DFT results

Task: estimate the RPBE on r2SCAN geometries result for W migration by the vacancy mechanism in RuAl in Pm-3m (on Al's site, paired with a vacancy of Al) (remark: the same calculation in r2SCAN missed its lab check; the vacancy wasn't relaxed in its final electronic state).
Answer: activation energy of diffusion at a fixed vacancy concentration 4.23 eV